Calculated properties

- hexagonal BaGaBO3F2 [P63/m], at 600 K: r2SCAN meta-GGA upper cut-off frequency enclosing 50% of the integrated spectral thermal conductivity κ(ω) for 100 nm grains 60 1/cm, upper cut-off frequency enclosing 90% of the integrated spectral thermal conductivity κ(ω) for 100 nm grains 288 1/cm
- hexagonal BeNaSb [P63/mmc], at 600 K: r2SCAN meta-GGA upper cut-off frequency enclosing 50% of the integrated spectral thermal conductivity κ(ω) for 100 nm grains 85 1/cm, upper cut-off frequency enclosing 90% of the integrated spectral thermal conductivity κ(ω) for 100 nm grains 179 1/cm
- rhombohedral Ru3Nb2Ge2 [R3m], at 300 K: r2SCAN meta-GGA upper cut-off frequency enclosing 50% of the integrated spectral thermal conductivity κ(ω) for 100 nm grains 114 1/cm, upper cut-off frequency enclosing 90% of the integrated spectral thermal conductivity κ(ω) for 100 nm grains 208 1/cm
- tetragonal BeMgSi2P4 [I-4], at 600 K: r2SCAN meta-GGA upper cut-off frequency enclosing 50% of the integrated spectral thermal conductivity κ(ω) for 100 nm grains 110 1/cm, upper cut-off frequency enclosing 90% of the integrated spectral thermal conductivity κ(ω) for 100 nm grains 229 1/cm
- trigonal IrAlMnO6 [P-31c], at 600 K: r2SCAN+U upper cut-off frequency enclosing 50% of the integrated spectral thermal conductivity κ(ω) for 100 nm grains 101 1/cm, upper cut-off frequency enclosing 90% of the integrated spectral thermal conductivity κ(ω) for 100 nm grains 321 1/cm
- monoclinic VHfO4 [C2/m], at 300 K: r2SCAN+U upper cut-off frequency enclosing 50% of the integrated spectral thermal conductivity κ(ω) for 100 nm grains 75 1/cm, upper cut-off frequency enclosing 90% of the integrated spectral thermal conductivity κ(ω) for 100 nm grains 308 1/cm
- monoclinic ScSbSe3 [P21/m], at 600 K: r2SCAN+rVV10 upper cut-off frequency enclosing 50% of the integrated spectral thermal conductivity κ(ω) for 100 nm grains 42 1/cm, upper cut-off frequency enclosing 90% of the integrated spectral thermal conductivity κ(ω) for 100 nm grains 108 1/cm
- Sr2YAlS5 [Cmc21], at 300 K: r2SCAN meta-GGA upper cut-off frequency enclosing 50% of the integrated spectral thermal conductivity κ(ω) for 100 nm grains 69 1/cm, upper cut-off frequency enclosing 90% of the integrated spectral thermal conductivity κ(ω) for 100 nm grains 208 1/cm
- monoclinic TiNiY2O6 [P21/c], at 300 K: r2SCAN+U upper cut-off frequency enclosing 50% of the integrated spectral thermal conductivity κ(ω) for 100 nm grains 85 1/cm, upper cut-off frequency enclosing 90% of the integrated spectral thermal conductivity κ(ω) for 100 nm grains 259 1/cm
- orthorhombic TbPS [Pnma], at 300 K: r2SCAN meta-GGA upper cut-off frequency enclosing 50% of the integrated spectral thermal conductivity κ(ω) for 100 nm grains 79 1/cm, upper cut-off frequency enclosing 90% of the integrated spectral thermal conductivity κ(ω) for 100 nm grains 177 1/cm
- CsIO3 [R3m], at 300 K: r2SCAN meta-GGA upper cut-off frequency enclosing 50% of the integrated spectral thermal conductivity κ(ω) for 100 nm grains 45 1/cm, upper cut-off frequency enclosing 90% of the integrated spectral thermal conductivity κ(ω) for 100 nm grains 154 1/cm
- spinel Cr4InAgS8, at 600 K: r2SCAN meta-GGA upper cut-off frequency enclosing 50% of the integrated spectral thermal conductivity κ(ω) for 100 nm grains 59 1/cm, upper cut-off frequency enclosing 90% of the integrated spectral thermal conductivity κ(ω) for 100 nm grains 193 1/cm
- orthorhombic Ba2Ge2Se5 [Pnma], at 300 K: r2SCAN+rVV10 upper cut-off frequency enclosing 50% of the integrated spectral thermal conductivity κ(ω) for 100 nm grains 30 1/cm, upper cut-off frequency enclosing 90% of the integrated spectral thermal conductivity κ(ω) for 100 nm grains 73 1/cm
- cubic Mo2MgO4 [Fd-3m], at 300 K: r2SCAN+U upper cut-off frequency enclosing 50% of the integrated spectral thermal conductivity κ(ω) for 100 nm grains 93 1/cm, upper cut-off frequency enclosing 90% of the integrated spectral thermal conductivity κ(ω) for 100 nm grains 198 1/cm
- tetragonal SnZn2Se4 [I-4], at 300 K: r2SCAN+rVV10 upper cut-off frequency enclosing 50% of the integrated spectral thermal conductivity κ(ω) for 100 nm grains 47 1/cm, upper cut-off frequency enclosing 90% of the integrated spectral thermal conductivity κ(ω) for 100 nm grains 82 1/cm
- rhombohedral Mg3TeO6 (magnesium orthotellurate) [R3], at 300 K: r2SCAN meta-GGA upper cut-off frequency enclosing 50% of the integrated spectral thermal conductivity κ(ω) for 100 nm grains 111 1/cm, upper cut-off frequency enclosing 90% of the integrated spectral thermal conductivity κ(ω) for 100 nm grains 270 1/cm
- rhombohedral PdMgLa2O6 [R-3], at 300 K: r2SCAN meta-GGA upper cut-off frequency enclosing 50% of the integrated spectral thermal conductivity κ(ω) for 100 nm grains 110 1/cm, upper cut-off frequency enclosing 90% of the integrated spectral thermal conductivity κ(ω) for 100 nm grains 470 1/cm
- hexagonal SrAs [P-62m], at 600 K: r2SCAN+rVV10 upper cut-off frequency enclosing 50% of the integrated spectral thermal conductivity κ(ω) for 100 nm grains 66 1/cm, upper cut-off frequency enclosing 90% of the integrated spectral thermal conductivity κ(ω) for 100 nm grains 122 1/cm
- monoclinic La2N2S [C2/c], at 300 K: r2SCAN meta-GGA upper cut-off frequency enclosing 50% of the integrated spectral thermal conductivity κ(ω) for 100 nm grains 68 1/cm, upper cut-off frequency enclosing 90% of the integrated spectral thermal conductivity κ(ω) for 100 nm grains 296 1/cm
- monoclinic CuLa2P2O [C2/m], at 600 K: r2SCAN meta-GGA upper cut-off frequency enclosing 50% of the integrated spectral thermal conductivity κ(ω) for 100 nm grains 63 1/cm, upper cut-off frequency enclosing 90% of the integrated spectral thermal conductivity κ(ω) for 100 nm grains 152 1/cm
- triclinic LiTaO3 (lithium metatantalate) [P-1], at 300 K: r2SCAN meta-GGA upper cut-off frequency enclosing 50% of the integrated spectral thermal conductivity κ(ω) for 100 nm grains 69 1/cm, upper cut-off frequency enclosing 90% of the integrated spectral thermal conductivity κ(ω) for 100 nm grains 209 1/cm
- hexagonal Eu4OBr6 [P63mc], at 300 K: r2SCAN+rVV10 upper cut-off frequency enclosing 50% of the integrated spectral thermal conductivity κ(ω) for 100 nm grains 26 1/cm, upper cut-off frequency enclosing 90% of the integrated spectral thermal conductivity κ(ω) for 100 nm grains 104 1/cm
- cubic Cr4MnZnSe8 [F-43m], at 600 K: r2SCAN meta-GGA upper cut-off frequency enclosing 50% of the integrated spectral thermal conductivity κ(ω) for 100 nm grains 56 1/cm, upper cut-off frequency enclosing 90% of the integrated spectral thermal conductivity κ(ω) for 100 nm grains 123 1/cm
- monoclinic erbium orthoniobate, at 300 K: r2SCAN meta-GGA upper cut-off frequency enclosing 50% of the integrated spectral thermal conductivity κ(ω) for 100 nm grains 85 1/cm, upper cut-off frequency enclosing 90% of the integrated spectral thermal conductivity κ(ω) for 100 nm grains 364 1/cm
- CaMg5Sb4 [P-3m1], at 300 K: r2SCAN+rVV10 upper cut-off frequency enclosing 50% of the integrated spectral thermal conductivity κ(ω) for 100 nm grains 61 1/cm, upper cut-off frequency enclosing 90% of the integrated spectral thermal conductivity κ(ω) for 100 nm grains 158 1/cm
- cubic Sr3P2 (tristrontium diphosphide) [Ia-3], at 300 K: r2SCAN+rVV10 upper cut-off frequency enclosing 50% of the integrated spectral thermal conductivity κ(ω) for 100 nm grains 46 1/cm, upper cut-off frequency enclosing 90% of the integrated spectral thermal conductivity κ(ω) for 100 nm grains 91 1/cm
- orthorhombic ZrMgN2 [Pnma], at 600 K: r2SCAN meta-GGA upper cut-off frequency enclosing 50% of the integrated spectral thermal conductivity κ(ω) for 100 nm grains 105 1/cm, upper cut-off frequency enclosing 90% of the integrated spectral thermal conductivity κ(ω) for 100 nm grains 280 1/cm
- tetragonal AlLaCaO4 [I4mm], at 300 K: r2SCAN meta-GGA upper cut-off frequency enclosing 50% of the integrated spectral thermal conductivity κ(ω) for 100 nm grains 122 1/cm, upper cut-off frequency enclosing 90% of the integrated spectral thermal conductivity κ(ω) for 100 nm grains 468 1/cm
- orthorhombic FeAs2 (iron diarsenide) [Pnnm], at 600 K: r2SCAN meta-GGA upper cut-off frequency enclosing 50% of the integrated spectral thermal conductivity κ(ω) for 100 nm grains 151 1/cm, upper cut-off frequency enclosing 90% of the integrated spectral thermal conductivity κ(ω) for 100 nm grains 236 1/cm
- monoclinic VSe3 [P21/m], at 600 K: r2SCAN+rVV10 upper cut-off frequency enclosing 50% of the integrated spectral thermal conductivity κ(ω) for 100 nm grains 48 1/cm, upper cut-off frequency enclosing 90% of the integrated spectral thermal conductivity κ(ω) for 100 nm grains 111 1/cm
- cubic Al3NdPb2O8 [Pn-3m], at 300 K: r2SCAN meta-GGA upper cut-off frequency enclosing 50% of the integrated spectral thermal conductivity κ(ω) for 100 nm grains 93 1/cm, upper cut-off frequency enclosing 90% of the integrated spectral thermal conductivity κ(ω) for 100 nm grains 508 1/cm
- orthorhombic BeCdSe2 [Pmc21], at 600 K: r2SCAN meta-GGA upper cut-off frequency enclosing 50% of the integrated spectral thermal conductivity κ(ω) for 100 nm grains 51 1/cm, upper cut-off frequency enclosing 90% of the integrated spectral thermal conductivity κ(ω) for 100 nm grains 149 1/cm